DFT results

## Sr2InSbO6 (C2/m)
hybrid DFT (HSE06) results
m<sub>e</sub>*: 0.33 mₑ

## Zr<sub>3</sub>PtSe<sub>8</sub> (P-3m1)
r2SCAN+D3(BJ) results
lowest zone-centre optic mode frequency (negative when imaginary): 17.56 cm^-1